Computed values

1. HCl-assisted H₂O₂ oxidation of the Si–H bond in Si(SiH₃)₂F-H in water (Si cluster model), 3 additional explicit water molecules, 1 M preassociated etchant, stepwise oxidation: ωB97M-V/SMD//B3LYP-D4 (remark: this method missed its lab check) Gibbs energy of the reactant complex relative to the separated reactants (25 °C) 10.2 kJ/mol, Gibbs energy of the intermediate relative to the separated reactants (adduct, 25 °C) 66.3 kJ/mol, Gibbs energy of the second transition state relative to the separated reactants (H-O forms, Si-H breaks and O-O breaks, 25 °C) 114.8 kJ/mol, Gibbs energy of the product complex relative to the separated reactants (25 °C) -429.0 kJ/mol
2. aqueous cleavage of the Si-O bond of Si(OH)2-O in the ring Si(OH)2O(SiH2O)3 (a cluster model of SiO2) by HF with H3PO4, associative mechanism, 3 additional explicit waters, preformed etchant complex at 1 mol/L: ωB97M-V/SMD//B3LYP-D4 (remark: this method missed its lab check) Gibbs energy of the reactant complex relative to the separated reactants (25 °C) 24.0 kJ/mol, Gibbs energy of the first transition state relative to the separated reactants (Si-F forms and H transfer, 25 °C) 56.3 kJ/mol, Gibbs energy of the intermediate relative to the separated reactants (adduct, 25 °C) 45.2 kJ/mol, Gibbs energy of the product complex relative to the separated reactants (25 °C) 14.8 kJ/mol
3. oxidation of the Si–Ge bond in the SiGe cluster model Si(GeH₃)(OH)₂-GeH₃ by HO₂⁻ in water, 1 extra explicit H2O, 1 M etchant, multistep oxidation: r2SCAN-D4/SMD//B3LYP-D4 (remark: this method missed its lab check; with so few waters the separated reactants lie too high, so the etchant seems too reactive) Gibbs energy of the reactant complex relative to the separated reactants (25 °C) -21.7 kJ/mol, Gibbs energy of the first transition state relative to the separated reactants (Si-O forms, 25 °C) 9.1 kJ/mol, Gibbs energy of the intermediate relative to the separated reactants (adduct, 25 °C) -30.3 kJ/mol, Gibbs energy of the second transition state relative to the separated reactants (Ge-O forms, Si-Ge breaks, O-O breaks and H transfer, 25 °C) -36.5 kJ/mol, Gibbs energy of the product complex relative to the separated reactants (25 °C) -482.3 kJ/mol
4. the aqueous cleavage of the Zr-O bond of Zr(OH)3-OZr(OH)3 (a cluster model of ZrO2) by oxalic acid, 3 further explicit waters, etchant at 1 mol/L, a path on which the metal first binds the new group: ωB97M-V/C-PCM//B3LYP-D4 (remark: this method missed its lab check; includes the metal's uptake of water; the metal may hold too few waters; forms with a further bridge, which can be much lower, were left out) Gibbs energy of the reactant complex relative to the separated reactants (25 °C) -91.7 kJ/mol, Gibbs energy of the first intermediate relative to the separated reactants (with the bond whole and a new group other than water on the metal, 25 °C) -156.5 kJ/mol, Gibbs energy of the second transition state relative to the separated reactants (Zr-O forms, 25 °C) -145.0 kJ/mol, Gibbs energy of the second intermediate relative to the separated reactants (with the bond whole and a new group other than water on the metal, 25 °C) -189.9 kJ/mol, Gibbs energy of the third transition state relative to the separated reactants (Zr-O breaks, 25 °C) -136.3 kJ/mol, Gibbs energy of the product complex relative to the separated reactants (25 °C) -184.6 kJ/mol
5. HCl-assisted oxidation of Si(OSiH₃)(SiH₃)₂-H at its Si-H bond by H₂O₂ in aqueous solution (Si native oxide cluster model), 3 additional explicit water molecules, 1 M preassociated etchant, stepwise oxidation: r2SCAN-D4/SMD//B3LYP-D4 (remark: this method missed its lab check) Gibbs energy of the reactant complex relative to the separated reactants (25 °C) 32.5 kJ/mol, Gibbs energy of the intermediate relative to the separated reactants (adduct, 25 °C) 96.0 kJ/mol, Gibbs energy of the second transition state relative to the separated reactants (H-O forms, Si-H breaks, O-O breaks and H transfer, 25 °C) 78.0 kJ/mol, Gibbs energy of the product complex relative to the separated reactants (25 °C) -423.7 kJ/mol
6. neutral Si–O bond hydrolysis in Si(OH)₃–OSi(OH)₂F (SiO₂ cluster model) in water, associative mechanism, in pure water, 3 extra water molecules treated explicitly: PBE0-D3(BJ)/SMD//B3LYP-D4 (remark: this method missed its lab check) Gibbs energy of the reactant complex relative to the separated reactants (25 °C) -8.1 kJ/mol, Gibbs energy of the first transition state relative to the separated reactants (Si-O forms, 25 °C) 50.2 kJ/mol, Gibbs energy of the first intermediate relative to the separated reactants (adduct, 25 °C) 48.7 kJ/mol, Gibbs energy of the second intermediate relative to the separated reactants (adduct, 25 °C) 70.0 kJ/mol, Gibbs energy of the product complex relative to the separated reactants (25 °C) 8.0 kJ/mol
7. Si-Si scission by OH⁻(aq) (Si model cluster: Si(SiH₃)F₂-SiH₃), associative pathway, 2 additional explicit waters, etchant concentration 1 mol/L: DLPNO-CCSD(T)/CBS//B3LYP-D4 plus ωB97M-V/SMD solvation (remark: this method missed its lab check) Gibbs energy of the reactant complex relative to the separated reactants (25 °C) 37.0 kJ/mol, Gibbs energy of the first intermediate relative to the separated reactants (adduct, 25 °C) -62.2 kJ/mol, Gibbs energy of the second transition state relative to the separated reactants (Si-Si breaks, 25 °C) -21.4 kJ/mol, Gibbs energy of the second intermediate relative to the separated reactants (with the bond broken and a new group on the center, 25 °C) -33.7 kJ/mol, Gibbs energy of the third transition state relative to the separated reactants (H transfer, 25 °C) -31.0 kJ/mol, Gibbs energy of the product complex relative to the separated reactants (25 °C) -175.1 kJ/mol
8. aqueous cleavage of the Si-Sb bond of Si(OH)3-SbH2 (a cluster model of antimony-doped silicon) by water, associative mechanism, in pure water, 3 extra water molecules treated explicitly: r2SCAN-D4/SMD//B3LYP-D4 (remark: this method missed its lab check) Gibbs energy of the reactant complex relative to the separated reactants (25 °C) 5.7 kJ/mol, Gibbs energy of the first transition state relative to the separated reactants (Si-O forms, 25 °C) 57.0 kJ/mol, Gibbs energy of the first intermediate relative to the separated reactants (adduct, 25 °C) 54.7 kJ/mol, Gibbs energy of the second transition state relative to the separated reactants (Si-Sb breaks and H transfer, 25 °C) 55.7 kJ/mol, Gibbs energy of the second intermediate relative to the separated reactants (with the bond broken and a new group on the center, 25 °C) 23.4 kJ/mol, Gibbs energy of the third transition state relative to the separated reactants (H transfer, 25 °C) 15.7 kJ/mol
9. the aqueous cleavage of the Si-P bond of SiH2(OH)-PH2 (a cluster model of phosphorus-doped silicon) by acid hydrolysis with H3O⁺, 3 further explicit waters, etchant at 1 mol/L, direct path with no adduct: LC-ωPBE-D3(BJ)/SMD//B3LYP-D4 (remark: this method missed its lab check; probably too high, as the hydronium must stay beside the bond) Gibbs energy of the reactant complex relative to the separated reactants (25 °C) 36.5 kJ/mol, Gibbs energy of the first transition state relative to the separated reactants (H transfer, 25 °C) 70.6 kJ/mol, Gibbs energy of the intermediate relative to the separated reactants (with the bond whole, 25 °C) 52.0 kJ/mol, Gibbs energy of the product complex relative to the separated reactants (25 °C) -30.1 kJ/mol
10. the aqueous cleavage of the Ti-N bond of TiF3-NH2 (a cluster model of the oxidised surface of a nitride of Ti) by acid hydrolysis with H3O⁺, 3 further explicit waters, etchant at 1 mol/L, hydrolysis: ωB97M-V/SMD//B3LYP-D4 (remark: this method missed its lab check; includes the metal's uptake of water; the metal may hold too few waters) Gibbs energy of the reactant complex relative to the separated reactants (25 °C) -91.8 kJ/mol, Gibbs energy of the transition state relative to the separated reactants (Ti-N breaks, 25 °C) -31.3 kJ/mol, Gibbs energy of the product complex relative to the separated reactants (25 °C) -123.8 kJ/mol
11. the aqueous cleavage of the Ge-H bond of GeH(SiH3)2-H (a cluster model of SiGe) by HF2⁻ with NH4⁺, 3 further explicit waters, etchant at 1 mol/L, its parts already together, direct path with no adduct: r2SCAN-D4/SMD//B3LYP-D4 (remark: this method missed its lab check) Gibbs energy of the reactant complex relative to the separated reactants (25 °C) 26.8 kJ/mol, Gibbs energy of the transition state relative to the separated reactants (Ge-F forms, Ge-H breaks and H transfer, 25 °C) 119.6 kJ/mol, Gibbs energy of the product complex relative to the separated reactants (25 °C) 24.2 kJ/mol
12. aqueous cleavage of the Si-O bond of Si(C₂H₅)(CH₃)₂-OSiH₃ (a cluster model of a silylated oxide or low-k film) by water (helped by H₃PO₄), 3 additional explicit water molecules, 1 M etchant, direct pathway without adduct formation: ωB97M-V/SMD//B3LYP-D4 (remark: this method missed its lab check) Gibbs energy of the reactant complex relative to the separated reactants (25 °C) 15.4 kJ/mol, Gibbs energy of the transition state relative to the separated reactants (Si-O forms, Si-O breaks and 2 H transfers, 25 °C) 99.0 kJ/mol, Gibbs energy of the product complex relative to the separated reactants (25 °C) 31.1 kJ/mol
13. oxidation of the Si-Si bond of SiH(OH)₂-SiH₃ (Si cluster model) by H₂O₂(aq) with F⁻(aq), 3 additional explicit water molecules, 1 M preassociated etchant, stepwise oxidation: ωB97M-V/SMD//B3LYP-D4 (remark: this method missed its lab check) Gibbs energy of the reactant complex relative to the separated reactants (25 °C) 3.3 kJ/mol, Gibbs energy of the first transition state relative to the separated reactants (Si-O forms and H transfer, 25 °C) 54.3 kJ/mol, Gibbs energy of the intermediate relative to the separated reactants (adduct, 25 °C) 49.9 kJ/mol, Gibbs energy of the second transition state relative to the separated reactants (Si-O forms, Si-Si breaks, O-O breaks and 2 H transfers, 25 °C) 63.0 kJ/mol, Gibbs energy of the product complex relative to the separated reactants (25 °C) -542.4 kJ/mol
14. the aqueous cleavage of the Al-N bond of AlF2(H2O)-NHAl(OH)2(H2O) (a cluster model of AlN) by acid hydrolysis with H3O⁺, 3 further explicit waters, etchant at 1 mol/L, hydrolysis: ωB97M-V/SMD//B3LYP-D4 (remark: this method missed its lab check; includes the metal's uptake of water; the metal may hold too few waters; forms with a further bridge, which can be much lower, were left out) Gibbs energy of the reactant complex relative to the separated reactants (25 °C) -37.2 kJ/mol, Gibbs energy of the transition state relative to the separated reactants (Al-N breaks, 25 °C) 25.3 kJ/mol, Gibbs energy of the product complex relative to the separated reactants (25 °C) -91.0 kJ/mol
15. splitting of the silicon model compound Si(OH)₃-SiH₂SiH₃ at the Si-Si bond by HF in water, associative pathway, 3 additional explicit waters, etchant concentration 1 mol/L: r2SCAN-D4/SMD//B3LYP-D4 (remark: this method missed its lab check) Gibbs energy of the reactant complex relative to the separated reactants (25 °C) 13.3 kJ/mol, Gibbs energy of the first transition state relative to the separated reactants (Si-F forms, 25 °C) 47.2 kJ/mol, Gibbs energy of the first intermediate relative to the separated reactants (adduct, 25 °C) 26.2 kJ/mol, Gibbs energy of the second transition state relative to the separated reactants (Si-Si breaks, 25 °C) 59.7 kJ/mol, Gibbs energy of the second intermediate relative to the separated reactants (with the bond broken and a new group on the center, 25 °C) 38.4 kJ/mol, Gibbs energy of the third transition state relative to the separated reactants (2 H transfers, 25 °C) 33.5 kJ/mol
16. breaking of the germanium-germanium bond in Ge(OH)₂F-GeH₃ (a molecular model of germanium) by the OH⁻ ion in water, associative pathway, 3 additional explicit waters, etchant concentration 1 mol/L: ωB97M-V/C-PCM//B3LYP-D4 (remark: this method missed its lab check) Gibbs energy of the reactant complex relative to the separated reactants (25 °C) -9.6 kJ/mol, Gibbs energy of the first transition state relative to the separated reactants (Ge-O forms and 2 H transfers, 25 °C) 2.9 kJ/mol, Gibbs energy of the first intermediate relative to the separated reactants (adduct, 25 °C) -36.1 kJ/mol, Gibbs energy of the second transition state relative to the separated reactants (Ge-Ge breaks, 25 °C) 51.3 kJ/mol, Gibbs energy of the second intermediate relative to the separated reactants (with the bond broken and a new group on the center, 25 °C) 45.1 kJ/mol, Gibbs energy of the third transition state relative to the separated reactants (Ge-O forms, 25 °C) 43.3 kJ/mol
17. aqueous cleavage of the Ge-Ge bond of Ge(OH)-Ge at a corner of a ten-atom cage cut from germanium and capped with H, as on a (111) face (a cluster model of germanium) by F⁻, 3 additional explicit water molecules, 1 M etchant, direct pathway without adduct formation: LC-ωPBE-D3(BJ)/SMD//B3LYP-D4 (remark: this method missed its lab check) Gibbs energy of the reactant complex relative to the separated reactants (25 °C) 28.7 kJ/mol, Gibbs energy of the intermediate relative to the separated reactants (with the bond broken and a new group on the center, 25 °C) 130.5 kJ/mol, Gibbs energy of the second transition state relative to the separated reactants (H transfer, 25 °C) 158.5 kJ/mol, Gibbs energy of the product complex relative to the separated reactants (25 °C) 69.8 kJ/mol
18. H₃O⁺-assisted cleavage of the Si–N bond of Si(OH)₃-N(SiH₃)₂ (a Si3N4 model cluster) by HF in water, associative mechanism, 3 additional explicit waters, preformed etchant complex at 1 mol/L: ωB97M-V/SMD//B3LYP-D4 (remark: this method missed its lab check) Gibbs energy of the reactant complex relative to the separated reactants (25 °C) 18.4 kJ/mol
19. the aqueous cleavage of the Ge-Ge bond of GeH3-GeH3 (a cluster model of germanium) by NH2O⁻, 3 further explicit waters, etchant at 1 mol/L, direct path with no adduct: PBE0-D3(BJ)/SMD//B3LYP-D4 (remark: this method missed its lab check) Gibbs energy of the reactant complex relative to the separated reactants (25 °C) 27.2 kJ/mol, Gibbs energy of the intermediate relative to the separated reactants (with the bond broken and a new group on the center, 25 °C) 80.2 kJ/mol, Gibbs energy of the second transition state relative to the separated reactants (Ge-O forms and H transfer, 25 °C) 119.4 kJ/mol, Gibbs energy of the product complex relative to the separated reactants (25 °C) 48.1 kJ/mol
20. aqueous oxidation of the Si-B bond of Si(OH)3-BH3⁻ (a cluster model of boron-doped silicon) by HO2⁻, 3 additional explicit water molecules, 1 M etchant, single-step oxidation: ωB97M-V/SMD//B3LYP-D4 (remark: this method missed its lab check; continuum solvation is poor at so high a charge) Gibbs energy of the reactant complex relative to the separated reactants (25 °C) 16.3 kJ/mol, Gibbs energy of the transition state relative to the separated reactants (Si-O forms, B-O forms, Si-B breaks, O-O breaks and H transfer, 25 °C) 84.6 kJ/mol, Gibbs energy of the product complex relative to the separated reactants (25 °C) -484.3 kJ/mol
21. the aqueous cleavage of the Si-N bond of Si(NH2)(OH)2-N(SiH3)2 (a cluster model of silicon nitride) by HF2⁻ with NH4⁺, 3 further explicit waters, etchant at 1 mol/L, its parts already together, associative path: LC-ωPBE-D3(BJ)/SMD//B3LYP-D4 (remark: this method missed its lab check) Gibbs energy of the reactant complex relative to the separated reactants (25 °C) 2.3 kJ/mol, Gibbs energy of the first transition state relative to the separated reactants (Si-F forms, 25 °C) 22.9 kJ/mol, Gibbs energy of the first intermediate relative to the separated reactants (adduct, 25 °C) -19.3 kJ/mol, Gibbs energy of the second transition state relative to the separated reactants (Si-F forms, 25 °C) 20.1 kJ/mol, Gibbs energy of the second intermediate relative to the separated reactants (adduct, 25 °C) -17.6 kJ/mol, Gibbs energy of the third transition state relative to the separated reactants (H transfer, 25 °C) 1.9 kJ/mol
22. breaking of the Si-O bond in a cluster model of SiO₂, Si(OH)₃-OSi(OH)₂F, on reaction with F⁻ in the aqueous phase, associative pathway, 3 additional explicit waters, etchant concentration 1 mol/L: LC-ωPBE-D3(BJ)/SMD//B3LYP-D4 (remark: this method missed its lab check) Gibbs energy of the reactant complex relative to the separated reactants (25 °C) -0.8 kJ/mol, Gibbs energy of the first transition state relative to the separated reactants (Si-F forms, 25 °C) 38.5 kJ/mol, Gibbs energy of the intermediate relative to the separated reactants (adduct, 25 °C) 14.4 kJ/mol, Gibbs energy of the second transition state relative to the separated reactants (Si-O breaks, 25 °C) 52.4 kJ/mol, Gibbs energy of the product complex relative to the separated reactants (25 °C) 30.0 kJ/mol
23. the aqueous cleavage of the Si-Ge bond of SiH(GeH3)2-GeH3 (a cluster model of SiGe) by water (helped by H3PO4), 3 further explicit waters, etchant at 1 mol/L, direct path with no adduct: PBE0-D3(BJ)/SMD//B3LYP-D4 (remark: this method missed its lab check) Gibbs energy of the reactant complex relative to the separated reactants (25 °C) 30.0 kJ/mol, Gibbs energy of the first transition state relative to the separated reactants (Si-O forms, Si-Ge breaks and 2 H transfers, 25 °C) 133.8 kJ/mol, Gibbs energy of the intermediate relative to the separated reactants (with the bond broken and a new group on the center, 25 °C) 119.6 kJ/mol, Gibbs energy of the second transition state relative to the separated reactants (3 H transfers, 25 °C) 118.2 kJ/mol, Gibbs energy of the product complex relative to the separated reactants (25 °C) 6.6 kJ/mol
24. splitting of the silicon model compound SiH(SiH₃)₂-SiH₃ at the Si-Si bond by HF in water, 2 additional explicit water molecules, 1 M etchant, direct pathway without adduct formation: r2SCAN-D4/SMD//B3LYP-D4 (remark: this method missed its lab check) Gibbs energy of the reactant complex relative to the separated reactants (25 °C) 31.2 kJ/mol, Gibbs energy of the transition state relative to the separated reactants (Si-F forms, Si-Si breaks and 3 H transfers, 25 °C) 132.6 kJ/mol, Gibbs energy of the product complex relative to the separated reactants (25 °C) -23.7 kJ/mol
25. aqueous cleavage of the Ge-Si bond of GeH2-Si on an edge of a ten-atom cage cut from silicon and capped with H, as on a (100) face, with Si elsewhere (a cluster model of SiGe) by HF2⁻, 3 additional explicit water molecules, 1 M etchant, direct pathway without adduct formation: r2SCAN-D4/SMD//B3LYP-D4 (remark: this method missed its lab check) Gibbs energy of the reactant complex relative to the separated reactants (25 °C) 26.7 kJ/mol, Gibbs energy of the transition state relative to the separated reactants (Ge-F forms, Ge-Si breaks and H transfer, 25 °C) 151.3 kJ/mol, Gibbs energy of the product complex relative to the separated reactants (25 °C) 42.6 kJ/mol
26. breaking of the Ge-O bond in a cluster model of SiGe, GeH(SiH₃)₂-OH, on reaction with F⁻ in the aqueous phase, associative pathway, 3 additional explicit waters, etchant concentration 1 mol/L: LC-ωPBE-D3(BJ)/SMD//B3LYP-D4 (remark: this method missed its lab check) Gibbs energy of the reactant complex relative to the separated reactants (25 °C) 28.2 kJ/mol, Gibbs energy of the intermediate relative to the separated reactants (adduct, 25 °C) 49.7 kJ/mol, Gibbs energy of the product complex relative to the separated reactants (25 °C) 94.0 kJ/mol
27. the aqueous oxidation of the Si-Si bond of Si(OH)3-SiH2SiH3 (a cluster model of silicon) by HO2⁻, 3 further explicit waters, etchant at 1 mol/L, multistep oxidation: PBE0-D3(BJ)/SMD//B3LYP-D4 (remark: this method missed its lab check) Gibbs energy of the reactant complex relative to the separated reactants (25 °C) -22.8 kJ/mol, Gibbs energy of the first transition state relative to the separated reactants (Si-O forms, 25 °C) 19.7 kJ/mol, Gibbs energy of the intermediate relative to the separated reactants (adduct, 25 °C) 1.8 kJ/mol, Gibbs energy of the second transition state relative to the separated reactants (Si-O forms, Si-Si breaks, O-O breaks and H transfer, 25 °C) 18.2 kJ/mol, Gibbs energy of the product complex relative to the separated reactants (25 °C) -526.6 kJ/mol
28. breaking of the Ti-O bond of TiF₃-OSi(OH)₃ by water in aqueous solution (a model cluster for titanium silicate), 3 extra explicit H2O, pure water, hydrolysis reaction: ωB97M-V/C-PCM//B3LYP-D4 (remark: this method missed its lab check; includes the metal's uptake of water; the metal may hold too few waters; forms with a further bridge, which can be much lower, were left out) Gibbs energy of the reactant complex relative to the separated reactants (25 °C) -59.6 kJ/mol, Gibbs energy of the product complex relative to the separated reactants (25 °C) -32.3 kJ/mol
29. wet-etch step in which aqueous OH⁻ breaks the Ta-O bond of the Ta₂O₅ cluster model TaO(OH)₂-OTaO(OH)₂, hydrolysis route, +1 explicit H2O, 1 M etchant: ωB97M-V/SMD//B3LYP-D4 (remark: this method missed its lab check; includes the metal's uptake of water; the metal may hold too few waters; with so few waters the separated reactants lie too high, so the etchant seems too reactive; forms with a further bridge, which can be much lower, were left out) Gibbs energy of the reactant complex relative to the separated reactants (25 °C) -117.3 kJ/mol, Gibbs energy of the transition state relative to the separated reactants (Ta-O breaks, 25 °C) -69.1 kJ/mol, Gibbs energy of the product complex relative to the separated reactants (25 °C) -70.3 kJ/mol
30. aqueous-phase germanium–silicon bond oxidation of Ge(OH)₃-SiH₃ (a model cluster for SiGe) with H₂O₂ as the oxidant and F⁻ present, 3 additional explicit water molecules, 1 M preassociated etchant, stepwise oxidation: LC-ωPBE-D3(BJ)/SMD//B3LYP-D4 (remark: this method missed its lab check) Gibbs energy of the reactant complex relative to the separated reactants (25 °C) 12.0 kJ/mol, Gibbs energy of the first transition state relative to the separated reactants (Si-F forms, 25 °C) 42.6 kJ/mol, Gibbs energy of the first intermediate relative to the separated reactants (with the bond whole, 25 °C) 26.3 kJ/mol, Gibbs energy of the second transition state relative to the separated reactants (Ge-Si breaks, 25 °C) 45.7 kJ/mol, Gibbs energy of the second intermediate relative to the separated reactants (with the bond broken and nothing in its place, 25 °C) 7.7 kJ/mol, Gibbs energy of the third transition state relative to the separated reactants (Si-O forms and H transfer, 25 °C) 24.0 kJ/mol
31. wet chemical oxidation of the Ge-Si bond in SiGe (cluster model GeH₂F-SiH₃) by aqueous H₂O₂, with 3 extra water molecules treated explicitly, 1 mol L⁻¹ etchant, oxidation via a multistep mechanism: r2SCAN-D4/SMD//B3LYP-D4 (remark: this method missed its lab check) Gibbs energy of the reactant complex relative to the separated reactants (25 °C) 19.8 kJ/mol, Gibbs energy of the intermediate relative to the separated reactants (with the bond whole, 25 °C) 60.0 kJ/mol, Gibbs energy of the second transition state relative to the separated reactants (Ge-O forms, Ge-Si breaks and O-O breaks, 25 °C) 76.5 kJ/mol, Gibbs energy of the product complex relative to the separated reactants (25 °C) -421.3 kJ/mol
32. aqueous oxidation of the Si-As bond of SiH2(OH)-AsH2 (a cluster model of arsenic-doped silicon) by H2O2 with F⁻, 3 additional explicit water molecules, 1 M preassociated etchant, stepwise oxidation: r2SCAN-D4/SMD//B3LYP-D4 (remark: this method missed its lab check) Gibbs energy of the reactant complex relative to the separated reactants (25 °C) 8.1 kJ/mol, Gibbs energy of the first transition state relative to the separated reactants (Si-F forms, 25 °C) 40.3 kJ/mol, Gibbs energy of the first intermediate relative to the separated reactants (adduct, 25 °C) 16.7 kJ/mol, Gibbs energy of the second transition state relative to the separated reactants (Si-As breaks, 25 °C) 21.5 kJ/mol, Gibbs energy of the second intermediate relative to the separated reactants (with the bond broken and a new group on the center, 25 °C) 11.9 kJ/mol, Gibbs energy of the third transition state relative to the separated reactants (As-O forms, O-O breaks and 2 H transfers, 25 °C) 29.3 kJ/mol